DFT results

* lithium iron platinum oxide LiFePtO₄ (space group #74): r²SCAN+U shifted to the HSE06 gap refractive index along the a axis at 589 nm 2.28, refractive index for 589 nm light polarised parallel to the b-axis 2.40, refractive index along the c axis at 589 nm 2.31